Computed values

formula & space group & functional & volume [Å³ per atom] \\
\hline
orthorhombic Sr$_2$Mg$_2$In$_3$ & Cmcm & r²SCAN & 30.1 \\
tetragonal SrCaSb & I4/mmm & r2SCAN+rVV10 & 34.1 \\
monoclinic Mg$_3$Cu$_4$Ga$_2$ & C2/m & r²SCAN & 16.0 \\
Rb3(B12H12)Br & R-3m & r²SCAN & 12.2 \\
YScAg4 & C2/m & r²SCAN & 19.9 \\
rhombohedral Mn$_3$GeCl$_8$ & R$\bar{3}$m & r2SCAN+U+rVV10 & 23.5 \\
tetragonal Na$_2$MgSiSe$_4$ & I$\bar{4}$ & r2SCAN+rVV10 & 26.0 \\
In2SnMoO8 & Cmmm & r²SCAN & 12.3 \\
Sr2Rh4CuSn3 & P-4m2 & r²SCAN & 21.1 \\
Y5Rh4Ga & P4/mmm & r²SCAN & 20.5 \\
rhombohedral Au$_4$Zn$_2$AlSn & R$\bar{3}$m & r²SCAN & 17.9 \\
tetragonal Cu$_2$HgO & I4$_1$/amd & r²SCAN & 17.5 \\
K6SI2Cl2 & C2/m & r2SCAN+rVV10 & 39.9 \\
tetragonal Rh$_5$Zn$_2$Al & I4/mmm & r²SCAN & 13.5 \\
cubic Er$_4$RhIn & F$\bar{4}$3m & r²SCAN & 25.3 \\
Fr2EuF4 & I4/mmm & r²SCAN & 24.9 \\
cubic La$_3$GaN & Pm$\bar{3}$m & r2SCAN+rVV10 & 25.8 \\
monoclinic ordered FeTe$_{0.5}$Se$_{1.5}$ & Pm & r²SCAN & 21.0 \\
triclinic C$_{12}$H$_8$MnN$_2$Se$_3$Sn & P$\bar{1}$ & r2SCAN+rVV10 & 14.1 \\
tetragonal La$_2$Ru$_3$IrGe$_4$ & P$\bar{4}$m2 & r²SCAN & 18.8 \\
triclinic AgCuNp$_2$O$_8$ & P$\bar{1}$ & r²SCAN & 13.0 \\
orthorhombic Li$_2$CoSi$_2$O$_6$ & Fdd2 & r2SCAN+U & 11.2 \\
monoclinic LaYMn$_2$Si$_2$C & Cm & r²SCAN & 17.7 \\
monoclinic RbAcCuO$_3$ & C2/m & r²SCAN & 17.2 \\
Mn2FeZnN & P4/mmm & r²SCAN & 11.8 \\
monoclinic Rb$_2$AcNpTe$_4$ & P2/m & r2SCAN+rVV10 & 40.9 \\
tetragonal Na$_2$NpF$_8$ & I4/mmm & r²SCAN & 14.3 \\
LaAuAs2 & P4/nmm & r²SCAN & 22.5 \\
Rh2MnAl & P4/mmm & r²SCAN & 13.6 \\
monoclinic BaLaBi$_2$S$_6$ & P2$_1$/c & r2SCAN+rVV10 & 25.6 \\
hexagonal Ni$_2$HfGe & P6$_3$/mmc & r²SCAN & 14.0 \\
tetragonal Fe$_5$IrPt$_2$ & I4/mmm & r²SCAN & 13.5 \\